Calculated properties

Crystal; Space group; System; Method; Remark; Result
tetragonal CuPdFe2Sb2; No. 99; -; r²SCAN; -; "crystal density 8.80 g/cm^3; energy above the lowest-energy combination of other phases 121 meV per atom; energy of cohesion 3.79 eV per atom; DOS(EF) 0.44 per eV per atom"
orthorhombic PtYbSi; No. 62; -; r²SCAN; -; magnetic moment 0.0 μ_B/atom
LiLuO2; I41/amd; -; HSE06; -; calculated VBM–CBM gap 5.9 eV
Y3PtTeI2; R3m; -; r²SCAN+rVV10; -; V/N 31 Å^3/atom
Ge: germanium with 4 O and 1 Sn added, and 1 Ge removed, structure 5e731b; -; -; PBEsol; -; energy referenced to the starting point -1.09 eV
GaAs containing 10^16.8 Zn atoms/cm³, grown at 620 °C and anion richness 0.5 (0 = anion-poor, 1 = anion-rich); -; -; r²SCAN; an upper limit; log₁₀(compensating charge density/cm⁻³) 12
tetragonal Au2BaI4; No. 88; -; HSE06; -; calculated VBM–CBM gap 3.5 eV
ZnAl3As4; P63mc; (0001) surface, another cut; r²SCAN; -; surface energy per unit area 0.9 J/m²
BaAu; P-6m2; (11-21) surface; PBE; -; E_vac − EF 2.2 eV
tetragonal PtNiGe; No. 129; (101) face, no spin; r²SCAN; -; E_vac − EF 4.8 eV
hexagonal InYSe2; No. 194; -; r²SCAN; -; calculated VBM–CBM gap 1.0 eV
tetragonal InHgAs2; No. 122; -; PBE; -; calculated VBM–CBM gap 0.0 eV
{Ca8Lu3Y1}[Mg4Al2Sc2](Si12)O48:Ce phosphor; -; -; ΔSCF with PBEsol; -; emission energy Eem 2.320 eV
rhombohedral La3KP2Te2; No. 166; (01-15) face; r²SCAN+rVV10; -; surface energy per unit area 0.7 J/m²
monoclinic Ac3SbSe3; No. 5; -; r²SCAN+rVV10; -; magnetic moment 0.0 μ_B/atom
CuAlO2–CuGaO2 alloy (50% CuGaO2) doped with Mg to 10^20.5 cm⁻³, grown at 950 °C, anion share 0.6, copper share 1 and a hydrogen partial pressure of 10^−2 bar, with a post-growth anneal at 600 °C; -; -; r²SCAN; hydrogen from H2 or its compound with the anion, whichever gives it the lower chemical potential; "log10 of the free hole concentration p in cm⁻³ 19.48; dopant chemical potential relative to saturation -0.652 eV"
rhombohedral Sm3CF5; No. 160; -; r²SCAN; -; "crystal density 7.25 g/cm^3; energy above the lowest-energy combination of other phases 83 meV per atom"
tetragonal Be4Sr3N4Te; No. 125; -; r²SCAN; -; E_form -1.3 eV per atom
hexagonal AuCaP; No. 194; -; r²SCAN+rVV10; -; E_form -1.0 eV per atom
orthorhombic BaNaH3; No. 74; -; r²SCAN; -; magnetic moment 0.0 μ_B/atom
tetragonal RhAcN; No. 123; -; r²SCAN; -; V/N 20 Å^3/atom
trigonal ZnMg2I6; No. 162; -; r²SCAN; -; ε_elec from r2SCAN 4.35
CaMo6S8; R-3; (10-11) surface; r²SCAN; -; surface energy per unit area 0.6 J/m²
monoclinic ScSr2SbO6; No. 12; -; PBEsol; -; magnetic moment 0.0 μ_B/atom